DFT results

Q: What does ωB97M-V//ωB97X-D3(BJ) give for gaseous Rh(O2CH)3 (name: tris(formato)rhodium)?
A: The cation relaxation energy (E<sub>relaxed</sub> − E<sub>neutral</sub> geometry) is -0.17 eV and the E(anion, optimized) − E(anion, neutral geometry) is -1.60 eV.